Calculated properties

amorphous HfO2 with 6.7 F per nm², reaction [C6H6N]H* + Ru(EtCp)2 → [C6H6N]Ru(EtCp)* + EtCpH (Ru(EtCp)2 = bis(ethylcyclopentadienyl)ruthenium) at a full inhibitor layer of aniline (bound by aniline → aniline*; 3.3 per nm²), less one molecule per cell,, 1.19 nm² cell by r²SCAN+rVV10 (remark: not checked against measurements; one patch of a glass that a learned potential made; other bonds change too; the slab has a lower form) → reaction energy (from the separated reactants to the adsorbed products) 1.11 eV, reaction energy (from the separated reactants to the separated products) 2.07 eV
Ru(0001) (clean surface), reaction [C4H6O2]H* + RuO4 → [C4H6O2]ORuO2(OH)* at a full inhibitor layer of butanoic acid (bound by nPrCOOH → C4H7O2* + ½ H2; 6.3 per nm²), 10 Pa gas pressure, 1.57 nm² cell by transition-state theory on r²SCAN+rVV10 (remark: not checked against measurements; an unconfirmed saddle; the adsorbed precursor is ionized, so this holds only at about one per cell; with estimated vibrations) → log10 of the net rate per site in s⁻¹, ignoring competing reactions (150 °C) -7.6, log10 of the net rate per site in s⁻¹, ignoring competing reactions (250 °C) -6.3, log10 of the net rate per site in s⁻¹, ignoring competing reactions (350 °C) -5.4
bare TiN(100) surface, reaction C3H7Cl2Si* + H2 → C3H8Cl2Si + H* at a full inhibitor layer of trichloro(propyl)silane (bound by Si(nPr)Cl3 → SiC3H7Cl2* + Cl*; 1.7 per nm²), A = 1.78 nm² per cell by rev-vdW-DF2//r²SCAN+rVV10 (remark: r2SCAN+rVV10 missed its lab check on layers' densities and losses) → activation barrier (from the adsorbed state) 1.32 eV, transition-state energy (relative to the separated reactants) 1.05 eV, reaction energy (from the separated reactants to the adsorbed products) 0.63 eV, reaction energy (from the separated reactants to the separated products) 1.98 eV, desorption energy of the gaseous product 1.36 eV
W(110) (clean surface), reaction [C4H9S]* + AlMe2(OiPr) → Me* + [C4H9S]AlMe(OiPr) (AlMe2(OiPr) = isopropoxodimethylaluminium) at a full inhibitor layer of butanethiol (bound by BuSH → C4H9S* + ½ H2; 6.1 per nm²), less one molecule per cell,, A = 1.48 nm² per cell by optB88-vdW//r²SCAN+rVV10 (remark: not checked against measurements; the reference layer relaxed to a lower form) → reaction energy (from the separated reactants to the separated products) 1.76 eV
a-Si$_3$N$_4$ slab terminated by NH$_2$ (4.3 nm⁻²) and NH (4.3 nm⁻²), reaction [C8H17O3P]H* + HfCp(NMe2)3 → [C8H17O3P]Hf(C5H5)(NMe2)2* + HNMe2 (HfCp(NMe2)3 = (cyclopentadienyl)tris(dimethylamido)hafnium) at a full inhibitor layer of octylphosphonic acid (bound by OctPO3H2 + NH2* → PC8H18O3* + NH3; 4.3 per nm²), 10 Pa gas pressure, 1.16 nm² cell by transition-state theory on ωB97M-V//r²SCAN+rVV10 (remark: not checked against measurements; from a constrained structure, not a true saddle; its edge-sharing tetrahedra may be unusually reactive; one patch of a glass that a learned potential made; the slab has a lower form; with estimated vibrations) → Arrhenius activation energy of the reaction from the adsorbed state (250 °C) 5.05 eV, log10 of the rate constant of the reaction from the adsorbed state in s⁻¹ (250 °C) -37.7, log10 of the reaction probability per collision (250 °C) -51.0
amorphous Al$_2$O$_3$ surface of 7.2 OH/nm² carrying the O-MoO$_2$Br* product of the MoO$_2$Br$_2$ step O-H* + MoO$_2$Br$_2$ → O-MoO$_2$Br* + HBr, reaction MoO2Br* + H2 → MoHOBr(OH)*, A = 1.11 nm² per cell by r²SCAN+rVV10 (remark: not checked against measurements; one patch of a glass that a learned potential made; the slab has a lower form) → activation barrier (from the adsorbed state) 1.72 eV, transition-state energy (relative to the separated reactants) 1.61 eV, reaction energy (from the separated reactants to the adsorbed products) 0.38 eV
clean (001) surface of C54-TiSi$_2$, reaction MoCl5 → MoCl4* + Cl* at a full inhibitor layer of aniline (bound by aniline → C6H6N* + H*; 4.5 per nm²), 10 Pa gas pressure, 1.57 nm² cell by transition-state theory on rev-vdW-DF2//r²SCAN+rVV10 (remark: not checked against measurements; from a constrained structure, not a true saddle; its electronic state is in doubt; other bonds change too; the adsorbed precursor is ionized, so this holds only at about one per cell; the inhibitors move aside, over an unknown barrier; the slab has a lower form; the top may be a constrained point on the way into the layer; with estimated vibrations) → log10 of the rate constant of the reaction from the adsorbed state in s⁻¹ (400 °C) -8.1
non-crystalline RuO$_2$ skin on Ru(0001) carrying 3.8 OH groups per nm² (native oxide of ruthenium, modelled), reaction Ru(chd)(CO)3 → Ru(CO)3* + chd* (Ru(chd)(CO)3 = tricarbonyl(1,3-cyclohexadiene)ruthenium), 10 Pa gas pressure, 1.57 nm² cell by transition-state theory on rev-vdW-DF2//r²SCAN+rVV10 (remark: this method missed its lab check on sticking probabilities; a by-product's leaving isn't counted; a lower, reacted state exists; its electronic state is in doubt; one patch of a glass that a learned potential made; the product can fall back, so it assumes a further step that takes 1 s; the saddle may be that of another motion; with estimated vibrations) → log10 of the net rate per site in s⁻¹, ignoring competing reactions (150 °C) -13.5, log10 of the net rate per site in s⁻¹, ignoring competing reactions (250 °C) -12.3, log10 of the net rate per site in s⁻¹, ignoring competing reactions (350 °C) -12.8, log10 of the net rate per site in s⁻¹, ignoring competing reactions (450 °C) -13.3